Calculated properties

PBEsol gives HfZrTi2O8 (C222) (-2% uniaxial strain along [010]) a lattice constant a of 5.525 Å, a lattice constant b of 9.883 Å, a lattice constant c of 5.525 Å, a density of 5.432 g/cm³, a mean distance to the nearest neighbour of 1.973 Å and a shortest distance from O to its first shell of neighbours of 1.951 Å.

PBE+D3(BJ) gives ordered MoS0.75Se1.25 (P3m1) ((0001)-plane biaxial strain: +1.6%) a lattice constant a of 3.281 Å, a lattice constant c of 24.82 Å, a density of 6.280 g/cm³, a mean distance to the nearest neighbour of 2.477 Å, a shortest distance from Mo to its first shell of neighbours of 2.421 Å and a longest distance from Mo to its first shell of neighbours of 2.537 Å.

PBEsol gives FeCoO2 (P3m1) (ε_[0001] = -1.5%, uniaxial) a lattice constant a of 3.072 Å, a lattice constant c of 13.67 Å, a density of 6.545 g/cm³, a mean distance to the nearest neighbour of 2.100 Å, a shortest distance from Co to its first shell of neighbours of 2.091 Å and a longest distance from Co to its first shell of neighbours of 2.114 Å.

PBE predicts that W3Cr3B (Fd-3m) has a lattice constant a of 11.32 Å.

r2SCAN gives PbAl2ZrO6 (I-42m) (under 15 GPa pressure) a lattice constant a of 5.096 Å, a lattice constant c of 7.473 Å, a density of 7.672 g/cm³, a mean distance to the nearest neighbour of 1.958 Å, a shortest distance from Zr to its first shell of neighbours of 2.111 Å and a longest distance from Zr to its first shell of neighbours of 2.111 Å.

Measurements on TiS2 (P-3m1) at ambient pressure find a density of 3.24 g/cm³. PBEsol predicts that titanium disulphide (P4_2/nmc) (under 4 GPa pressure) has a lattice constant a of 4.132 Å, a lattice constant c of 5.943 Å, a density of 3.666 g/cm³, a mean distance to the nearest neighbour of 2.382 Å and a mean distance from the S site to its 2 nearest neighbours of 2.382 Å.

r2SCAN gives Ge3Si5C4 (Pm) (+1.6% biaxial strain in the (100) plane) a lattice constant a of 4.806 Å, a lattice constant b of 3.049 Å, a lattice constant c of 11.36 Å, a density of 4.058 g/cm³, a mean distance to the nearest neighbour of 1.945 Å and a shortest distance from Si to its first shell of neighbours of 1.851 Å.

PBE predicts that Ta2W3N5 (P-6m2) ((0001)-plane biaxial strain: +0.8%) has a lattice constant a of 2.932 Å, a lattice constant c of 14.41 Å, a density of 15.23 g/cm³, a mean distance to the nearest neighbour of 2.212 Å, a shortest distance from Ta to its first shell of neighbours of 2.225 Å and a longest distance from Ta to its first shell of neighbours of 2.232 Å.

PBE predicts that Si3C2Ge (Cmc21) has a lattice constant a of 3.228 Å, a lattice constant b of 17.80 Å, a lattice constant c of 5.582 Å, a density of 3.747 g/cm³ and a mean distance to the nearest neighbour of 1.997 Å.

When SbNbO4 (stibiocolumbite, Pna21) is measured, the density is 5.68 g/cm³ (calculated from unit cell, X-ray). LDA predicts that SbNbO4 (Cmmm) has a lattice constant a of 6.966 Å, a lattice constant b of 7.068 Å, a lattice constant c of 3.164 Å, a density of 5.941 g/cm³ and a mean distance to the nearest neighbour of 2.014 Å.

PBE+U gives Sr3MnO5 (I4/mcm) a lattice constant a of 6.896 Å and a lattice constant c of 11.59 Å.

PBE predicts that La3Co4Ga4 (Immm) has a lattice constant a of 4.518 Å, a lattice constant b of 6.547 Å and a lattice constant c of 14.31 Å.

Experimentally, unstrained Ta2O5 (phase not stated) has a density of 7.93 g/cm³ (298 K). PBE gives ditantalum pentoxide (Cmmm) (ε_[010] = +2%, uniaxial) a lattice constant a of 3.828 Å, a lattice constant b of 13.41 Å, a lattice constant c of 3.890 Å, a density of 7.347 g/cm³, a mean distance to the nearest neighbour of 1.953 Å and a shortest distance from O to its first shell of neighbours of 1.929 Å.

PBEsol gives ordered ScGa0.5Al0.5O3 (R3) a lattice constant a of 5.100 Å, a lattice constant c of 13.72 Å, a density of 4.556 g/cm³, a mean distance to the nearest neighbour of 1.945 Å, a shortest distance from Ga to its first shell of neighbours of 1.949 Å and a longest distance from Ga to its first shell of neighbours of 2.083 Å.

PBE gives Ag4CuNiSn2 (Pm) a lattice constant a of 5.069 Å, a lattice constant b of 4.646 Å, a lattice constant c of 5.960 Å, a density of 9.359 g/cm³, a mean distance to the nearest neighbour of 2.802 Å and a β of the conventional cell of 90.05 °.

PBE+D3(BJ) gives Bi5SbSe4Te5 (Cm) ((001)-plane biaxial strain: +1.2%) a lattice constant a of 22.39 Å, a lattice constant b of 4.312 Å, a lattice constant c of 10.89 Å, a density of 7.513 g/cm³, a mean distance to the nearest neighbour of 2.968 Å and a shortest distance from Sb to its first shell of neighbours of 2.982 Å.

As measured, LaCoO3 (R-3c) has a density of 7280 kg/m³ (298 K, theoretical density from lattice constants). PBE gives lanthanum cobaltate (Imma) a lattice constant a of 5.407 Å, a lattice constant b of 7.693 Å, a lattice constant c of 5.499 Å, a density of 7.140 g/cm³, a mean distance to the nearest neighbour of 2.042 Å and a shortest distance from La to its first shell of neighbours of 2.405 Å.

r2SCAN gives ordered In0.2Ga0.6Al0.2P0.2As0.8 (Cm) a lattice constant a of 21.01 Å, a lattice constant b of 4.034 Å, a lattice constant c of 5.714 Å, a density of 4.856 g/cm³, a mean distance to the nearest neighbour of 2.442 Å and a β of the conventional cell of 105.7 °.

Experiment gives unstrained Fe3P (Fe3P type, I-4) a density of 7.11 g/cm³. Experiment gives unstrained Fe3P (tetragonal, I-4) a = 9.108 Å. PBEsol gives triiron phosphide (I-4) (ε_[001] = +0.5%, uniaxial) a lattice constant a of 8.882 Å, a lattice constant c of 4.336 Å, a density of 7.710 g/cm³, a mean distance to the nearest neighbour of 2.233 Å, a shortest distance from Fe to its first shell of neighbours of 2.211 Å and a longest distance from Fe to its first shell of neighbours of 2.891 Å.

rev-vdW-DF2 predicts that Sc2Ge2Te5 (P-3m1) ((0001)-plane biaxial strain: -0.75%) has a lattice constant a of 4.137 Å, a lattice constant c of 17.16 Å, a density of 5.701 g/cm³, a mean distance to the nearest neighbour of 2.908 Å, a shortest distance from Sc to its first shell of neighbours of 2.837 Å and a longest distance from Sc to its first shell of neighbours of 3.057 Å.

PBE gives In2Al5BN8 (P3m1) a lattice constant a of 3.178 Å, a lattice constant c of 20.75 Å, a density of 4.458 g/cm³, a mean distance to the nearest neighbour of 1.863 Å, a shortest distance from N to its first shell of neighbours of 1.494 Å and a longest distance from N to its first shell of neighbours of 2.080 Å.

PBEsol predicts that W4Mo3 (Fmmm) ((001)-plane biaxial strain: +0.5%) has a lattice constant a of 3.161 Å, a lattice constant b of 4.481 Å, a lattice constant c of 30.95 Å, a density of 15.50 g/cm³, a mean distance to the nearest neighbour of 2.716 Å and a shortest distance from Mo to its first shell of neighbours of 2.714 Å.

PBE predicts that Ag2Cu3NiSn2 (Pm) (-1.5% uniaxial strain along [010]) has a lattice constant a of 5.684 Å, a lattice constant b of 4.374 Å, a lattice constant c of 5.833 Å, a density of 9.101 g/cm³, a mean distance to the nearest neighbour of 2.684 Å and a shortest distance from Ni to its first shell of neighbours of 2.671 Å.

PBEsol gives TaSiC2 (P6_3mc) a lattice constant a of 3.205 Å, a lattice constant c of 10.98 Å, a density of 7.926 g/cm³, a mean distance to the nearest neighbour of 1.958 Å, a shortest distance from Si to its first shell of neighbours of 1.918 Å and a longest distance from Si to its first shell of neighbours of 1.956 Å.